Computed values

Calculations on the elementary step *Al(C2H5)2(acac) → *Al(C2H5)2 + *acac on the Al/Ru termination of RuAl(110) (acac: acetylacetonate) with r2SCAN+rVV10//rev-vdW-DF2 (remark: the same calculation in rev-vdW-DF2 missed its lab check; the slab's lower magnetic state isn't used) yield an intrinsic activation energy of the surface step, from the adsorbed reactant of 0.66 eV and a saddle-point energy with respect to the gaseous reactant of -2.15 eV.
With HSE06-D3(BJ)//r2SCAN+rVV10, we obtain for the reaction O-Zr(OMe)3* + H2O → O-Zr(OH)(OMe)2* + MeOH (co-reactant's ligand exchange; following O-H* + Zr(OMe)4 → O-Zr(OMe)3* + MeOH; the grafted Zr is bonded to two O of the surface) on hydroxylated m-ZrO2(-111) (4.5 bridging OH nm⁻²) (cell area 1.33 nm²) a lowest unoccupied eigenvalue of the final-state slab (E_vac = 0, any gas-phase product removed) of -1.30 eV.
With harmonic transition-state theory on optB88-vdW//rev-vdW-DF2, we obtain for the reaction Ru(CH3)Cp(CO)2* → RuCp(CO)2* + CH3* on Ru(0001) precovered with 7.5 CO per nm² (supercell area of 1.59 nm²) (remark: the same calculation in rev-vdW-DF2 missed its lab check on clean surfaces' barriers; may be too fast, as any rise to the separated fragments isn't counted) a decadic logarithm of the forward rate coefficient in s⁻¹ at 200 °C of 8.7, a decadic logarithm of the forward rate coefficient in s⁻¹ at 300 °C of 9.4, a decadic logarithm of the forward rate coefficient in s⁻¹ at 400 °C of 10.0 and a log10 of the reactive sticking probability at 300 °C, assuming no blocking by the layer of 0.0.
Calculations on gaseous W(CH3)6 with ωB97X-D3(BJ) yield a molecular dipole moment of 1.19 D.